Calculated properties

Compound & System & Method & Remark & Result \\
\hline
gas-phase reaction Mo((CH3)3CN)2(N(CH3)2)2 + SiH3OH → Mo((CH3)3CNH)((CH3)3CN)(N(CH3)2)2(OSiH3) & second reactant: a molecular model of a lone silanol, in its smallest model; surface modeled: silica & transition-state theory with Eckart tunneling on ωB97M-V//ωB97X-D3(BJ) & not checked against measurements & log10 of the reaction probability per collision (100 °C, high-pressure limit) -9.0; log10 of the reaction probability per collision (200 °C, high-pressure limit) -8.6; log10 of the reaction probability per collision (300 °C, high-pressure limit) -8.2; log10 of the reaction probability per collision (400 °C, high-pressure limit) -8.0 \\
c-ZrO2 (111) slab in vacuum (Fm-3m, 5 cation layers) & with 1 HF taken up on each face per 45 Å² cell & r2SCAN+rVV10 & not checked against measurements; the film left that phase as it relaxed, and what it became depends on the search; sensitive to the arrangement of H & magnitude of the difference between its faces' vacuum levels 0.00 eV \\